Calculations on an isolated Ir adatom on Hf(0001) with PBEsol yield a nearest Hf neighbor distance in the transition-state geometry of the most favorable hop of 2.48 Å, an adatom z coordinate at the saddle point of the easiest hop, with the clean surface's topmost atom at z = 0 of 1.76 Å and an abs(μ_spin) on the adatom (Hirshfeld, easiest-hop saddle) of 0.00 Bohr magnetons. Calculations on the band of the bend of NH bonded to three Ta (the 3rd highest in wavenumber of 3 such; 11 modes per cell) on θ-TaN(0001), with a full layer of NH in the places of the next N (A_cell = 0.9 nm²) with r2SCAN+rVV10 (remark: not checked against measurements; an idealized termination) yield an infrared intensity per cell for polarization perpendicular to the surface of 0.0 km/mol.